Simulation summary

DFT-r2SCAN predicts that tetragonal As4 W3 in I4/mmm (with the lattice vectors of W$_{3}$Si$_{4}$) has a mean density of states in a window of roughly ±0.2 eV centred on E$_{F}$ of 0.437 states/eV per atom.
AM05 gives tetragonal Co2 Ga2 Sc1 in I4/mmm a calculated band gap of 0.00 eV.
M06-SX gives trigonal Nb3 Si2 Sn2 Ti1 in P3m1 a mean density of states in a window of roughly ±0.4 eV centred on E$_{F}$ of 0.305 states/eV per atom.
DFT-PBEsol predicts that cubic Co1 Ni1 in Pm$\bar{3}$m has a mass per unit volume of 9.278 g/cc, an average nearest-neighbor distance of 2.391 Å, a lattice parameter a of 2.761 Å and a shortest distance between nickel and a neighbouring atom of 2.391 Å.
HLE17 predicts that hexagonal As1 Ba2 Bi1 Li2 in P$\bar{6}$m2 (with the lattice vectors of Li$_{2}$Ba$_{2}$SbBi) has a harmonic average of the effective mass of holes over crystal directions of 0.357 mₑ.
BEEF-vdW gives rhombohedral Al1 B1 Ga3 N5 in R3m a harmonic average of the effective mass of holes over crystal directions of 0.573 mₑ.
DFT-PBEsol predicts that rhombohedral As1 B1 Ga1 P1 in R3m ((0001) plane strained biaxially by -1.2%) has an atomic volume of 16.4 Å³/atom.
DFT-r2SCAN gives orthorhombic Co1 Hf3 O1 in Cmcm a mass per unit volume of 13.23 g/cc, an average nearest-neighbor distance of 2.345 Å, a lattice parameter a of 3.262 Å, a cell parameter along the b axis of 10.89 Å, a lattice parameter c of 8.626 Å and a ⟨d$_{NN}$⟩ (Co site, 6-fold coordination) of 2.578 Å.
vdW-DF3-opt1 predicts that orthorhombic Ag3 Cu1 Se2 in Ibam has a calculated direct band gap of 0.618 eV.
DFT-HSE06 predicts that tetragonal Hg2 Si1 Te4 in I$\bar{4}$2m has an enthalpy of formation of -0.20 eV atom⁻¹.
DFT-PBEsol gives orthorhombic Ag1 Re2 in Fmmm a mean density of states in a window of roughly ±0.2 eV centred on E$_{F}$ of 0.623 states/eV per atom and a ⟨v$_{F}$⟩ of 6.639 10⁵ m/s.
HSE06+D3(BJ) gives trigonal Hf1 S4 Ti1 in P$\bar{3}$m1 a calculated band gap of 0.89 eV.
PBEsol+SOC predicts that orthorhombic Al1 Ir1 Mn1 Ni1 in Pmmm has a magnetization M of 1.08 μB per atom.
SevenNet-0 (machine-learned potential) predicts that orthorhombic Ca1 Ga1 Ir1 Sn1 in Cmc2$_{1}$ (under an applied pressure of 0.5 GPa) has an atomic volume of 20.9 Å³/atom.
PET-OMat-S (machine-learned potential) predicts that orthorhombic Al1 In3 P4 in Cmmm has an atomic volume of 19.9 Å³/atom.
PET-OMat-S (machine-learned potential) gives monoclinic Ni6 Pd3 Pt1 in Pm (Pm ordered phase, 18% dissimilar pairs) an energy per atom referenced to the Pm-ordered phase with 54% unlike pairs of -11.69 meV/atom.